Simulation summary

[DFT-HSE06] IrYF6 in #148 (remark: doubtful): electron effective mass = 1.11 m0
[r2SCAN+rVV10] Hf5PbSe8 in C2/m, +2% biaxial strain in the (100) plane, other dimensions held: mean distance to the closest neighbouring atom = 2.712 Å, min. Se–1NN distance = 2.641 Å, longest center-to-vertex distance in the Se coordination polyhedron = 3.125 Å